Calculated properties

- CuAl2-type Ta2Ni (space group I4/mcm): DFT-PBEsol E<sub>f</sub> -0.24 eV atom⁻¹
- Ta2O5 (space group Cmmm): DFT-PBEsol E<sub>f</sub> -2.90 eV atom⁻¹; vs experimental value: Ta2O5 (β): formation enthalpy -489 kcal/mol (powder, 298.15 K, combustion bomb calorimetry)
- Na6CdI8 (space group Fm-3m): DFT-PBEsol E<sub>f</sub> -1.29 eV atom⁻¹
- LaOI (space group P4/nmm): DFT-PBEsol E<sub>f</sub> -2.97 eV atom⁻¹
- In6P5As (space group P3m1): vdW-DF-C09 E<sub>f</sub> -0.16 eV atom⁻¹
- ordered SnS<sub>1.25</sub>Se<sub>0.75</sub> (space group Cm): PBE+D3(BJ) E<sub>f</sub> -0.46 eV atom⁻¹
- Ru2Co3Al5 (space group P-6m2): PET-OMat-S (machine-learned potential) E<sub>f</sub> 0.05 eV atom⁻¹
- ordered HfNiGe<sub>0.5</sub>Si<sub>1.5</sub> (space group Pm): RPBE (remark: doubtful: it includes the strain energy of another functional's geometry) E<sub>f</sub> -0.32 eV atom⁻¹
- Fe<sub>6</sub>HgO<sub>8</sub> (space group Fm-3m): PBE+U E<sub>f</sub> -1.22 eV atom⁻¹
- L12 Ni<sub>3</sub>Fe (space group Pm-3m): PET-OMat-S (machine-learned potential) E<sub>f</sub> -0.09 eV atom⁻¹
- LaIBr (space group P-3m1), ordered P-3m1 structure with 25% unlike-atom pairs: optB88-vdW (remark: doubtful: it includes the strain energy of another functional's geometry) E<sub>f</sub> -1.93 eV atom⁻¹
- AgLuO<sub>2</sub> (space group I4<sub>1</sub>/amd): DFT-PBE (remark: doubtful) E<sub>f</sub> -2.10 eV atom⁻¹